Computed values

formula & space group & method & remark & heat of formation [eV per atom] & measured \\
\hline
Ga2 Mo1 Ti3 & P4/mmm & r2SCAN-L & doubtful: it includes the strain energy of another functional's geometry & -0.39 & - \\
rocksalt strontium monosulfide & - & MACE-MPA-0 (machine-learned potential) & - & -2.15 & formation enthalpy = -452.3 kJ/mol (298 K) \\
orthorhombic SrCuO$_2$ & - & r2SCAN+D3(BJ)-ATM & - & -1.95 & - \\
Bi1 C2 Sc4 & R$\bar{3}$m & TM & doubtful: it includes the strain energy of another functional's geometry & -0.61 & - \\
Ni2 S3 Se1 & P$\bar{3}$m1 & r2SCAN & doubtful: it includes the strain energy of another functional's geometry & -0.34 & - \\
NiGe4 & P4/nbm & vdW-DF-C09 & doubtful: it includes the strain energy of another functional's geometry & -0.02 & - \\
Cu5 Ta1 & P4/mmm & r2SCAN+SOC & doubtful: it includes the strain energy of another functional's geometry & 0.07 & - \\
Hf2 Mo1 Pd1 & Fm$\bar{3}$m & r2SCAN & - & -0.41 & - \\